Simulation summary

tetragonal Sr2TiSnO6 in I4/m, under biaxial strain of -0.5% in the (001) plane / rigid-ion Morse (force field) (remark: doubtful) / strain energy per atom 0.551 meV/atom / ⟨σ_∥⟩ (tension positive) -1.352 GPa
monoclinic In5GaAs6 in Cm, under biaxial strain of +1.2% in the (001) plane / MACE-MPA-0 (machine-learned potential) / strain energy per atom 2.663 meV/atom / ⟨σ_∥⟩ (tension positive) 1.216 GPa
hexagonal Gd2O3 in P-3m1, -1% biaxial strain in the (0001) plane / PET-OMat-S (machine-learned potential) / strain energy per atom 2.307 meV/atom / ⟨σ_∥⟩ (tension positive) -2.638 GPa
orthorhombic ZrTiO4 in Pmmm, under uniaxial strain of +2% in the [001] direction, other dimensions fixed / PET-MAD-S 1.6 (machine-learned potential) / strain energy per atom 6.196 meV/atom / longitudinal stress in uniaxial tension (+) or compression (−) 8.291 GPa